| Compound | Space group | System | Method | Result |
|---|---|---|---|---|
| LaScSi2O7 | C2 | in the unit cell of ScInSi2O7 | DFT-PBEsol | mean nearest-neighbor separation 1.710 angstrom; average distance from the La site to its 6 nearest neighbors 2.352 angstrom |
| VTiTa2C4 | P2/m | (001)-plane biaxial strain: +3%, cell clamped out of plane | DFT-PBEsol | mean nearest-neighbor separation 2.195 angstrom; shortest C nearest-neighbour distance 2.182 angstrom; distance from C to its farthest first-shell neighbor 2.238 angstrom |
| HfSiC2 | Cm | strained +6.75% in shear between [010] and [100] | DFT-PBEsol | mean nearest-neighbor separation 1.956 angstrom; shortest Hf nearest-neighbour distance 2.103 angstrom; distance from Hf to its farthest first-shell neighbor 2.219 angstrom |
| Al2GaB3N6 | P3m1 | strained +3% in shear between [11-20] and [1-100] | DFT-r2SCAN | mean nearest-neighbor separation 1.649 angstrom; shortest Al nearest-neighbour distance 1.798 angstrom; distance from Al to its farthest first-shell neighbor 1.878 angstrom |
| SnTiS4 | Cm | (100)-plane biaxial strain: -3%, cell clamped out of plane | r2SCAN+D3(BJ) | mean nearest-neighbor separation 2.441 angstrom; shortest S nearest-neighbour distance 2.405 angstrom; distance from S to its farthest first-shell neighbor 2.574 angstrom |
| WSeTe | P63mc | +1.5% biaxial strain in the (0001) plane, other dimensions held | PBE+D3(BJ) | mean nearest-neighbor separation 2.613 angstrom; shortest W nearest-neighbour distance 2.557 angstrom; distance from W to its farthest first-shell neighbor 2.725 angstrom |
| Pt2Al | P-3m1 | on the lattice of Ni2Al | DFT-r2SCAN | mean nearest-neighbor separation 2.350 angstrom; average distance from the Pt site to its 14 nearest neighbors 2.631 angstrom |
| LuScO3 (lutetium scandate) | I4/mcm | in the unit cell of BiScO3 | DFT-PBE | mean nearest-neighbor separation 2.156 angstrom; average distance from the Lu site to its 4 nearest neighbors 2.417 angstrom |
| AlGa2N2P | P3m1 | (0001)-plane biaxial strain: +1.5%, cell clamped out of plane | DFT-PBE | mean nearest-neighbor separation 2.035 angstrom; shortest Al nearest-neighbour distance 1.907 angstrom; distance from Al to its farthest first-shell neighbor 2.048 angstrom |
| Nb8AsP7 | C2 | (001)-plane biaxial strain: +1.5%, cell clamped out of plane | DFT-PBE | mean nearest-neighbor separation 2.551 angstrom; shortest Nb nearest-neighbour distance 2.532 angstrom; distance from Nb to its farthest first-shell neighbor 2.621 angstrom |
| In2PSb | P3m1 | (0001)-plane biaxial strain: +1%, cell clamped out of plane | DFT (LDA) | mean nearest-neighbor separation 2.615 angstrom; shortest Sb nearest-neighbour distance 2.745 angstrom; distance from Sb to its farthest first-shell neighbor 2.810 angstrom |
| Al2BN3 | - | isolated sheet, isotropic in-plane strain of -2% | DFT-PBEsol | mean nearest-neighbor separation 1.547 angstrom; distance between the outermost atomic planes 0.000 angstrom; shortest B nearest-neighbour distance 1.440 angstrom; distance from B to its farthest first-shell neighbor 1.440 angstrom |
| NbAs (niobium arsenide) | I41md | (001)-plane biaxial strain: +2%, cell clamped out of plane | DFT-PBEsol | mean nearest-neighbor separation 2.632 angstrom; shortest As nearest-neighbour distance 2.632 angstrom; distance from As to its farthest first-shell neighbor 2.650 angstrom |
| MgSnO3 (magnesium metastannate) | R-3 | in the unit cell of MgTiO3 | DFT-PBE | mean nearest-neighbor separation 1.989 angstrom; average distance from the Sn site to its 3 nearest neighbors 1.999 angstrom |
| In5PAs2Sb2 | Cm | (010)-plane biaxial strain: -3.6%, cell clamped out of plane | DFT-PBEsol | mean nearest-neighbor separation 2.577 angstrom; shortest As nearest-neighbour distance 2.567 angstrom; distance from As to its farthest first-shell neighbor 2.604 angstrom |
| Ti3Te4 | C2/m | (001)-plane biaxial strain: +1%, cell clamped out of plane | DFT-PBE | mean nearest-neighbor separation 2.769 angstrom; shortest Ti nearest-neighbour distance 2.723 angstrom; distance from Ti to its farthest first-shell neighbor 3.445 angstrom |